When tungsten hafnium molybdenum selenide (W2HfMoSe8) [P1] is calculated with r²SCAN+D3(BJ), the theoretical density is 8.301 g cm⁻³, the mean nearest-neighbour distance is 2.544 angstrom, the a-axis lattice constant is 6.673 angstrom, the unit-cell parameter b is 6.786 angstrom, the lattice constant c is 6.799 angstrom and the mean Mo–neighbor distance (6 nearest neighbors) is 2.551 angstrom.
When Sn3Si2Ge [I-4m2] is calculated with GGA-PBEsol, the theoretical density is 4.913 g cm⁻³, the mean nearest-neighbour distance is 2.568 angstrom, the a-axis lattice constant is 4.246 angstrom, the lattice constant c is 18.18 angstrom, the mean Ge–neighbor distance (4 nearest neighbors) is 2.489 angstrom and the mean Si–neighbor distance (4 nearest neighbors) is 2.540 angstrom.
When Sn2GeW3O15 [Cm] is calculated with GGA-PBEsol, the theoretical density is 7.187 g cm⁻³, the mean nearest-neighbour distance is 1.903 angstrom, the a-axis lattice constant is 12.43 angstrom, the unit-cell parameter b is 7.086 angstrom, the lattice constant c is 6.984 angstrom and the interaxial angle β in the conventional cell is 124.1 °.
When ordered Al0.25Ga0.75P [P-43m] is calculated with GGA-PBEsol, the theoretical density is 3.702 g cm⁻³, the mean nearest-neighbour distance is 2.358 angstrom, the a-axis lattice constant is 5.446 angstrom, the mean Ga–neighbor distance (4 nearest neighbors) is 2.357 angstrom and the mean Al–neighbor distance (4 nearest neighbors) is 2.361 angstrom.
We ran PBE+D3(BJ) on Bi2Sb6SeSTe10 [Pm] and found that its theoretical density is 6.842 g cm⁻³, its mean nearest-neighbour distance is 3.007 angstrom, its a-axis lattice constant is 7.356 angstrom, its unit-cell parameter b is 4.248 angstrom, its lattice constant c is 19.84 angstrom and its interaxial angle β in the conventional cell is 97.10 °.
We ran r2SCAN meta-GGA on double perovskite Cs2AgInF6 and found that its theoretical density is 5.386 g cm⁻³, its mean nearest-neighbour distance is 2.349 angstrom, its a-axis lattice constant is 9.057 angstrom and its mean F–neighbor distance (2 nearest neighbors) is 2.264 angstrom.
When Li3AgC2O6 [P1] is calculated with GGA-PBEsol, the theoretical density is 3.203 g cm⁻³, the mean nearest-neighbour distance is 1.517 angstrom, the a-axis lattice constant is 3.164 angstrom, the unit-cell parameter b is 4.674 angstrom, the lattice constant c is 8.915 angstrom and the mean Ag–neighbor distance (3 nearest neighbors) is 2.234 angstrom.
We ran DFT-LDA on tungsten molybdenum germanide (W2MoGe6) [C222] and found that its theoretical density is 11.38 g cm⁻³, its mean nearest-neighbour distance is 2.620 angstrom, its a-axis lattice constant is 4.749 angstrom, its unit-cell parameter b is 8.241 angstrom, its lattice constant c is 6.709 angstrom and its mean Ge–neighbor distance (10 nearest neighbors) is 2.696 angstrom.